DFT results

compound; symmetry; functional; energy of formation [eV/atom]
HgZn3Se4; Pmn21; HSE06; -0.7